Calculated properties

[PBE] hexagonal CuInO₄Sc₂ [#187], lattice parameters set to InCuGa₂O₄ values (remark: doubtful): isotropic shear modulus μ (Hill approximation) = 49.76 GPa, aggregate Young's modulus Y (VRH) = 137.6 GPa, Voigt-Reuss-Hill Poisson ratio ν_VRH = 0.382